Simulation summary

| Compound | Space group | System | Theory | Remark | Average DOS within approximately ±0.2 eV of the Fermi level [states/eV per atom] |
|---|---|---|---|---|---|
| iridium cobalt ruthenium silicide IrCo$_2$RuSi$_4$ | Pmmm, #47 | under 10 GPa pressure | optB88-vdW | - | 0.436 |
| intermetallic TiW$_4$ | Fmmm, #69 | - | optB88-vdW | - | 0.699 |
| Hf5ZrGa2O2 | Amm2 | - | HISS | - | 0.372 |
| ruthenium nickel silicide Ru$_2$NiSi$_2$ | I4mm, #107 | - | LDA | doubtful: the average over energy may be far from the value at the Fermi level itself, and can even change the other way | 0.805 |